At the PBE+D3 level, B2 AuZn (Pm-3m) (+1% uniaxial deformation along [111]) shows a bulk resistivity × MFP, basal plane of 8.342 10⁻¹⁶ Ω m², a ρλ along the c-axis of 8.079 10⁻¹⁶ Ω m², an E_strain of 0.529 meV per atom and a uniaxial stress σ (positive in tension) of 1.127 GPa.